Simulation summary

Within DFT-HSE06, cobalt hopping between interstitial positions in β-SiC (path: the lowest for long-range travel, charge +1) (remark: not checked against measurements) is found to have a migration energy barrier of 2.16 eV, a migration volume ΔV_m = ∂E_m/∂P of 3.3 Å³, a strain derivative of the migration barrier for biaxial strain in the (001) plane (tensile positive), minimum over orientations of -95 meV/%, a dE_m/dε for in-plane biaxial strain, (001) plane (ε > 0 in tension, max. over orientations) of -34 meV/%, a (∂E_m/∂ε)_min over orientations, uniaxial stress along [110], tension positive of -116 meV/% and a max. dE_m/dε over orientations (uniaxial stress ∥ [110], tensile ε > 0) of 49 meV/%.

Ag migration by the interstitial mechanism in zinc-blende AlAs (space group F-43m) (path: the lowest for long-range travel, charge +1) was studied in DFT-PBEsol (remark: not checked against measurements), where its migration energy barrier equals 0.31 eV.

Within DFT-HSE06, Zr migration by the vacancy mechanism in rutile SnO2 (space group P42/mnm) (path: the lowest for long-range travel, on Sn's site, paired with a vacancy of Sn, charge -4) (remark: not checked against measurements) is found to have a migration energy barrier of 3.53 eV, a migration volume ΔV_m = ∂E_m/∂P of -1.2 Å³, a slope of migration energy vs. tensile biaxial strain in the (001) plane of -16 meV/%, a (∂E_m/∂ε)_min over orientations, uniaxial stress along [100], tension positive of -89 meV/% and a max. dE_m/dε over orientations (uniaxial stress ∥ [100], tensile ε > 0) of 82 meV/%.

Li migration by the vacancy mechanism in MoP (space group P-6m2) (on Mo's site, paired with a vacancy of Mo) was studied in RPBE on r2SCAN geometries (remark: not checked against measurements; a structure wasn't relaxed in its final electronic state; a saddle isn't fully relaxed; activation energies built on it missed their lab check), where its activation energy for migration within the (001) plane equals 3.73 eV, its upper bound on the migration barrier for three-dimensional diffusion equals 5.00 eV and its highest transition-state energy among the impurity hops, referenced to the ground-state impurity–vacancy complex equals 0.62 eV.

Within DFT-HSE06, cobalt hopping between interstitial positions in rutile GeO2 (path: the lowest for long-range travel along one line, charge +3) (remark: a change of spin could lower the barrier; not checked against measurements) is found to have a migration energy barrier of 2.88 eV.

Within DFT-r2SCAN, diffusion of the pair of substitutional Mo and a vacancy on Ti sites along the (131) twin boundary in C54 TiSi2 (axis convention a < b < c (shortest to longest)) (remark: not checked against measurements; a path might leave an antisite behind; may depend on the cell's width; a lower path may exist) is found to have a migration energy in the plane, orthogonal to [10-1] of 5.03 eV, a lowest activation energy for migration along the boundary minus that in the bulk of -0.60 eV and a migration barrier in the easiest direction minus the bulk's, plus the segregation energy of -1.71 eV.

Lithium diffusion by exchange with a vacancy in RhAl (space group #221) (replacing aluminum, with an aluminum-site vacancy as its partner) was studied in DFT-r2SCAN (remark: not checked against measurements; activation energies built on it missed their lab check), where its 3D migration barrier equals 2.28 eV and its highest transition-state energy among the impurity hops, referenced to the ground-state impurity–vacancy complex equals 1.71 eV.

Within optB86b-vdW on r2SCAN geometries, palladium diffusion by exchange with a vacancy in Ta2AlC (space group #194) (replacing aluminum, with an aluminum-site vacancy as its partner) (remark: not checked against measurements; activation energies built on it missed their lab check) is found to have an activation energy for migration within the (001) plane of 0.67 eV and a highest transition-state energy among the impurity hops, referenced to the ground-state impurity–vacancy complex of 0.67 eV.

Nickel diffusion by exchange with a vacancy in IrAl (space group #221) (replacing aluminum, with an aluminum-site vacancy as its partner) was studied in PBEsol on r2SCAN geometries (remark: not checked against measurements; activation energies built on it missed their lab check), where its 3D migration barrier equals 2.85 eV and its highest transition-state energy among the impurity hops, referenced to the ground-state impurity–vacancy complex equals 2.85 eV.

Within optB86b-vdW on r2SCAN geometries, Fe migration by the interstitial mechanism in WSi2 (space group I4/mmm) (remark: not checked against measurements; a lower path may be missing) is found to have a migration barrier E_m (∥ [001]) of 2.96 eV and a 3D migration barrier of 3.24 eV.

Within DFT-PBEsol, diffusion of the pair of substitutional Mg and a vacancy on Al sites along the (112)[1-10] symmetric tilt grain boundary in θ-CuAl2 (remark: not checked against measurements; the defect's lowest form includes an antisite, and might come apart; a lower path may exist) is found to have a [1-10] migration barrier of 1.39 eV, a [11-1] migration barrier of 1.39 eV, a lowest activation energy for migration along the boundary minus that in the bulk of 0.42 eV and a migration barrier in the easiest direction minus the bulk's, plus the segregation energy of -0.52 eV.

Ni migration by the interstitial mechanism in V2AlC (space group P63/mmc) was studied in HSE06 on r2SCAN geometries (remark: not checked against measurements; a hybrid on so coarse a k-mesh is unreliable in a metal), where its activation energy for migration within the (001) plane equals 0.80 eV.

Within DFT-r2SCAN, diffusion of the O self-interstitial along the (110) twin boundary in monoclinic ZrO2 (charge 0) (remark: this method missed its lab check) is found to have a [001] migration barrier of 1.28 eV, a migration energy in the plane, orthogonal to [001] of 1.50 eV, a lowest activation energy for migration along the boundary minus that in the bulk of 0.33 eV and a migration barrier in the easiest direction minus the bulk's, plus the segregation energy of -0.01 eV.

Within RPBE on r2SCAN geometries, calcium diffusion by exchange with a vacancy in RuAl (space group #221) (replacing ruthenium, with a ruthenium-site vacancy as its partner) (remark: not checked against measurements; an upper bound; activation energies built on it missed their lab check) is found to have a 3D migration barrier of 2.10 eV and a highest transition-state energy among the impurity hops, referenced to the ground-state impurity–vacancy complex of 0.78 eV.

Within PBEsol on r2SCAN geometries, zirconium hopping between interstitial positions in WN (space group #221) (remark: not checked against measurements; a lower path may be missing) is found to have a 3D migration barrier of 6.56 eV and a solution energy at the highest saddle point, relative to bulk Zr of 4.95 eV.

Within DFT-r2SCAN, diffusion of the pair of substitutional Ta and a vacancy on Al sites along the coincidence interface of Al3Sc(111) with O-terminated α-quartz SiO2(0001) (matched at 3:4 surface cells, rotated by 30°, SiO2 strained by 1.7% and 1.7%) (remark: this method missed its lab check; an idealized interface; a lower structure may exist) is found to have a [10-1] migration barrier of 3.36 eV, a [-12-1] migration barrier of 3.36 eV, a lowest activation energy for migration along the boundary minus that in the bulk of 1.80 eV and a migration barrier in the easiest direction minus the bulk's, plus the segregation energy of -0.57 eV.

Within PBEsol on r2SCAN geometries, iridium hopping between interstitial positions in Ti (space group #194) (remark: not checked against measurements; activation energies built on it missed their lab check) is found to have a 3D migration barrier of 0.32 eV.

Within optB86b-vdW on r2SCAN geometries, Cd migration by the interstitial mechanism in NbC (space group Fm-3m) (remark: not checked against measurements) is found to have a 3D migration barrier of 3.59 eV, a solution energy at the highest saddle point, relative to bulk Cd of 13.52 eV, a relative energy of the true interstitial configuration, referenced to the most stable configuration with the atom on a host site of 1.91 eV and a direct interstitial hopping barrier (no intermediate substitutional configuration) of 1.68 eV.

Indium hopping between interstitial positions in NbB2 (space group #191) was studied in optB86b-vdW on r2SCAN geometries (remark: not checked against measurements), where its activation energy for migration within the (001) plane equals 2.45 eV, its upper bound on the migration barrier for three-dimensional diffusion equals 4.52 eV, its solution energy at the highest saddle point, relative to bulk In equals 14.39 eV, its relative energy of the true interstitial configuration, referenced to the most stable configuration with the atom on a host site equals 1.88 eV and its direct interstitial hopping barrier (no intermediate substitutional configuration) equals 2.63 eV.

Cadmium diffusion by exchange with a vacancy in Ag (space group #225) (replacing silver, with a silver-site vacancy as its partner) was studied in RPBE on r2SCAN geometries (remark: not checked against measurements), where its 3D migration barrier equals 0.54 eV, its highest transition-state energy among the impurity hops, referenced to the ground-state impurity–vacancy complex equals 0.40 eV and its solute–vacancy binding energy (positive = attractive) equals 0.07 eV.

Within DFT-r2SCAN, beryllium diffusion by exchange with a vacancy in Ru2Al3 (space group #139) (replacing aluminum, with an aluminum-site vacancy as its partner) (remark: not checked against measurements; activation energies built on it missed their lab check) is found to have an activation energy for migration within the (001) plane of 0.92 eV, an upper bound on the migration barrier for three-dimensional diffusion of 3.60 eV and a highest transition-state energy among the impurity hops, referenced to the ground-state impurity–vacancy complex of 0.92 eV.

diffusion of the pair of substitutional La and a vacancy on Hf sites in bulk monoclinic HfO2 (charge -5) was studied in DFT-HSE06 (remark: the same calculation in r2SCAN missed its lab check; no finite-size charge correction), where its activation energy for migration equals 3.56 eV.

Pd migration by the vacancy mechanism in Re (space group P63/mmc) (on Re's site, paired with a vacancy of Re) was studied in RPBE on r2SCAN geometries (remark: not checked against measurements), where its activation energy for migration within the (001) plane equals 1.72 eV, its upper bound on the migration barrier for three-dimensional diffusion equals 1.87 eV, its highest transition-state energy among the impurity hops, referenced to the ground-state impurity–vacancy complex equals 1.72 eV and its solute–vacancy binding energy (positive = attractive) equals 0.11 eV.

Within PBEsol on r2SCAN geometries, Mn migration by the interstitial mechanism in RhSi (space group Pnma) (axes b < a < c) (remark: not checked against measurements) is found to have a migration barrier E_m (∥ [010]) of 1.14 eV, an activation energy for migration within the (100) plane of 1.30 eV, a 3D migration barrier of 1.91 eV and a solution energy at the highest saddle point, relative to bulk Mn of 3.95 eV.